First-principles data

We ran LDA on TiNbPd8 (space group No. 83) and found that its DOS within ~0.2 eV of EF is 0.923 states/eV per atom.

We ran r2SCAN+rVV10 on Ru2SiGe (space group No. 164) and found that its DOS within ~0.4 eV of EF is 0.208 states/eV per atom.

We ran PBEsol on Be3Zn3Se4Te2 (space group P3m1) and found that its hole effective mass (harmonic mean over directions) is 0.324 m0.

We ran rev-vdW-DF2 on nickel(III) sulfide (space group No. 166) (at 4.5 GPa) and found that its DOS within ~0.2 eV of EF is 0.374 states/eV per atom.

We ran LC-ωPBE on Sn3PtS7Te (space group No. 160) (+1% uniaxial strain along [0001]) and found that its calculated minimum direct band gap is 5.577 eV.

When CdZrSi2O7 (space group No. 5) is calculated with HLE16, the ⟨ε∞⟩ is 3.111 and the n_avg (long-wavelength limit, mean over directions) is 1.764.

When AgCo3Al4 (space group No. 123) is calculated with BLYP (remark: doubtful: it includes the strain energy of another functional's geometry), the E_form is -0.41 eV per atom.

We ran r2SCAN+D3(BJ) on orthorhombic iodine and found that its effective mass of electrons is 1.37 m0.

When PdWS2Se2 (space group No. 12) is calculated with r2SCAN+rVV10, the average Pd-site bond length (6 nearest neighbors) is 2.514 Å.

When AuCd2SnBi (space group No. 156) is calculated with HSE12s, the calculated energy gap is 0.00 eV.

We ran TM on Li2MgCl4 (space group Cmmm) (on the lattice of Li2MgBr4) and found that its calculated energy gap is 5.55 eV.

When Nb2Pt5Al (space group Pmmm) is calculated with r2SCAN, the calculated energy gap is 0.00 eV.